Compound, Symmetry, Method, min. optical phonon freq. at Γ (imag. as negative) [cm⁻¹]
Ca2PbBr6, P-3m1, SevenNet-0 (machine-learned potential), 29.09
Pt3PdGeSi3, Pm, SevenNet-l3i5 (machine-learned potential), -33.70